{"formula": "monoclinic Cd2 Hg1 S4 Zn1", "sg": "Pm", "case": "(001) plane strained biaxially by +1.5%", "xc": "DFT-LDA", "hole eff. mass (directional harmonic avg.) [m_e]": 0.302, "energy difference ΔE with respect to the unstrained lattice [meV atom⁻¹]": 2.934, "mean in-plane stress (negative in compression) [GPa]": 1.360}
{"formula": "trigonal B1 Ni1 Ti1", "sg": "P-3m1", "xc": "GGA-PBEsol", "ΔH_f [eV/atom]": -0.49}